DFT results

V_Al^0 (14-fold site) in LuCu4Al8 (No. 71) (calculated in a cell of 26 atoms) was studied in PBE, where its mean outward NN displacement Δr around the defect equals -0.027 Å and its maximum host-atom displacement Δr_max equals 0.091 Å.

A neutral Mg vacancy in magnesite (MgCO3) (R-3c) (40-atom cell) was studied in r2SCAN, where its mean outward NN displacement Δr around the defect equals 0.124 Å and its maximum host-atom displacement Δr_max equals 0.136 Å.

Bi_Pt^0 in PtBiTe (No. 198) (calculated in a cell of 24 atoms) was studied in r2SCAN, where its mean outward NN displacement Δr around the defect equals 0.248 Å and its maximum host-atom displacement Δr_max equals 0.256 Å.

A neutral Si vacancy (site 2 of 3) in Sn2GeSi3N8 (Pm) (28-atom cell) was studied in r2SCAN, where its mean outward NN displacement Δr around the defect equals 0.255 Å and its maximum host-atom displacement Δr_max equals 0.428 Å.

V_Sb^0 (site 3 of 4) in ordered Ga0.75Al0.25Sb (No. 160) (calculated in a cell of 32 atoms) was studied in LDA, where its mean outward NN displacement Δr around the defect equals -0.312 Å and its maximum host-atom displacement Δr_max equals 0.931 Å.

Within r2SCAN, V_Nb^0 (site 1 of 2) in ordered Ta0.25Nb0.75N (No. 44) (calculated in a cell of 32 atoms) is found to have a mean outward NN displacement Δr around the defect of 0.044 Å and a maximum host-atom displacement Δr_max of 0.074 Å.

V_Ba^0 in HgBa2CuO4 (No. 123) (calculated in a cell of 32 atoms) was studied in r2SCAN, where its mean outward NN displacement Δr around the defect equals 0.165 Å and its maximum host-atom displacement Δr_max equals 0.198 Å.

Within r2SCAN, a neutral I vacancy in Mg2AlN2I (I-4m2) (30-atom cell) is found to have a mean outward NN displacement Δr around the defect of -0.237 Å and a maximum host-atom displacement Δr_max of 0.238 Å.

V_O^0 (next to 1 Mo) in ordered Mo0.5W0.5O3 (No. 99) (calculated in a cell of 32 atoms) was studied in PBE, where its mean outward NN displacement Δr around the defect equals 0.496 Å and its maximum host-atom displacement Δr_max equals 0.496 Å.

V_Ti^0 in C54 TiSi2 (calculated in a cell of 36 atoms) was studied in PBEsol, where its mean outward NN displacement Δr around the defect equals -0.042 Å and its maximum host-atom displacement Δr_max equals 0.129 Å.

Within PBEsol, a neutral Zn-on-Mg antisite in Mg2ZnO3 (Immm) (under +1.5% of biaxial strain in the (001) plane ({110} on the underlying cubic axes), 30-atom cell) is found to have a mean outward NN displacement Δr around the defect of 0.024 Å and a maximum host-atom displacement Δr_max of 0.032 Å.

Within r2SCAN, a neutral Sb-on-Al antisite in InAl2Sb3 (I-4m2) (30-atom cell) is found to have a mean outward NN displacement Δr around the defect of 0.268 Å and a maximum host-atom displacement Δr_max of 0.278 Å.